r2SCAN molecular dynamics predicts that the recoil ejection of Ga(OH) from the surface of OH/H-terminated GaAs(110) surface, with one OH atop every topmost Ga and one H atop every topmost As (recoil group: whole Ga(OH), direction: outward normal, Ga-As bonds to surface: 3, depth of group's Ga below highest atom: 1.94 Å, cell: 1.35 nm², temperature: 0 K) (remark: not checked against measurements; may be off, as the trajectory didn't conserve energy well) has an estimated outward kinetic energy E_k retained by Ga(OH) after ejection by a recoil of 6.641 eV of 0.13 eV.